Calculated properties

With HSE06, we obtain for a defect pair of the hydrogen interstitial and a silicon antisite on the hafnium site in hafnon (hafnium orthosilicate) (charge 0, spin 1/2, about C1 symmetry, nucleus: Hf with 8 O at 2.07 to 2.27 Å, 6.97 Å from the atom with the most spin) (remark: this charge is never the stable one; the isotropic part lacks core polarization) an isotropic ¹⁷⁷Hf hyperfine coupling a of 1.96 MHz and an axial ¹⁷⁷Hf hyperfine coupling b (A∥ = a + 2b) of 0.12 MHz. Calculations on a gain peak (mostly the bend of CH bonded to two C and Ru; the 2nd highest in wavenumber of 3 such) in the infrared difference spectrum (after less before, reacting groups only, field normal to the surface, 20 cm-1 line width) of the step RuCp2 → C10H9Ru* + H* (RuCp2 dissociates at a C-H bond of a ring) on Ir(111) with a (2×2) O adlayer at quarter-monolayer coverage in fcc hollows (lateral cell size 1.0 nm²) with r2SCAN+rVV10 (remark: such values missed their lab check in r2SCAN+rVV10; the product may have lower forms) yield a harmonic wavenumber of 1078 cm-1. With rev-vdW-DF2 on r2SCAN+rVV10 geometries, we obtain for the reaction La-O + H2 → La-H + H-O of one molecule with one La-O bond in amorphous LaAlO3 (at one 2.79 Å bond picked for a low transition state, with the attacked La bonded to 6 O, and the leaving O to 4 La at angles of 87°, 127° and 130° to the bond) (remark: not checked against measurements; a learned potential made the glass; the search is unsure in glasses with a metal) an energy of the molecule beside the bond before it reacts (relative to the free gas and the empty glass) of 0.03 eV. Calculations on cleavage through a sheet of Ir on Cu sites in the (100) plane of Cu (space group Fm-3m) (3.92 Ir per nm² or 1 per 4 primitive cells of the plane, neutral cell, cut between atomic planes 1.79 Å apart) with r2SCAN yield a rigid separation energy (at a rigid opening of 0.25 Å) of 0.308 J/m², a rigid separation energy (at a rigid opening of 0.45 Å) of 0.786 J/m², a rigid separation energy (at a rigid opening of 0.56 Å) of 1.078 J/m², a rigid separation energy (at a rigid opening of 0.65 Å) of 1.318 J/m², a rigid separation energy (at a rigid opening of 0.9 Å) of 1.941 J/m² and a rigid separation energy (at a rigid opening of 1.4 Å) of 2.856 J/m². Calculations on the gas-phase ion-pair formation e⁻ + MnCp(CO)2(PF3) → MnCp(CO)2⁺ + PF3⁻ + e⁻ with PBE0-D3(BJ)//ωB97X-D3(BJ) (remark: not checked against measurements; the double hybrid and the other functionals disagree; a ground state's spin is unsure) yield a thermochemical threshold energy at 0 K of 8.87 eV. With r2SCAN molecular dynamics, we obtain for the recoil ejection of AlF from the surface of fluorinated α-Al2O3(0001), with 15.3 bridging F per nm², then modified (O replaced by 2 F: 0.7 per nm²) (17.78 eV kick of the AlF group as a whole away from the surface along its normal, attached through 3 Al-F bonds, Al 1.63 Å below the topmost atom, 1.37 nm² cell at 0 K, one trajectory, fragment = kicked atoms with any co-departing ligands, minus dropped ones) a force pulling the departing fragment back (at 6.27 fs) of 6.59 eV/Å, a force pulling the departing fragment back (at 12.79 fs) of 8.38 eV/Å, a force pulling the departing fragment back (at 20.15 fs) of 7.65 eV/Å, a force pulling the departing fragment back (at 29.85 fs) of 6.03 eV/Å, a force pulling the departing fragment back (at 43.74 fs) of 1.98 eV/Å and a force pulling the departing fragment back (at 59.68 fs) of 1.78 eV/Å. Calculations on the gas-phase dissociative electron attachment e⁻ + W(OMe)3 → W(OMe)2 + OCH3⁻ with CCSD(T)//ωB97X-D3(BJ) (remark: not checked against measurements; a ground state's spin is unsure) yield a thermochemical threshold energy at 0 K of 2.10 eV. With rev-vdW-DF2, we obtain for Si-terminated IrSi(011) (axes b < a < c) precovered with 8.3 I per nm² with one more adsorbed I atom (simulation cell of 1.57 nm² in the surface plane) (remark: this method missed its lab check on clean surfaces; the layer rearranges into a higher form than its reference, and a lower one may exist) an adsorption energy (negative if bound) of -1.25 eV and a change in adsorption energy from the clean surface (positive if weaker) of 1.31 eV. Calculations on a defect pair of a manganese-for-gallium substitution and a boron-for-gallium substitution in hexagonal gallium(III) nitride (charge state -1, C1 symmetry) with HSE06 at r2SCAN's lattice yield a bond length B-N (the shortest at the defect) of 1.588 Å. Calculations on a defect pair of a nitrogen-for-oxygen substitution and an aluminum-for-yttrium substitution in cubic yttrium(III) oxide (charge +4, C1 symmetry, atom: the defect's N, with 2 O, 1 Al and 2 Y as neighbours) with r2SCAN yield a single-atom (Einstein) wavenumber (stiffest axis, with all other atoms held) of 975 cm-1, a single-atom (Einstein) wavenumber (middle axis, with all other atoms held) of 752 cm-1 and a single-atom (Einstein) wavenumber (softest axis, with all other atoms held) of 348 cm-1. With rev-vdW-DF2//r2SCAN+rVV10, we obtain for I adsorbed on clean TiN(100), coverage 1.4 nm⁻² (lateral cell area of 0.71 nm²) a work function of 4.78 eV and a change in work function from the unmodified surface of 1.59 eV. Calculations on gaseous HfCp(OMe) (name: (cyclopentadienyl)(methoxo)hafnium) with binary-encounter-Bethe (BEB) theory on G0W0 levels//ωB97X-D3(BJ) (remark: not checked against measurements; spin-contaminated) yield a peak total electron-impact ionization cross section of 23.2 Å² and an electron energy at the peak of the ionization cross section of 68 eV.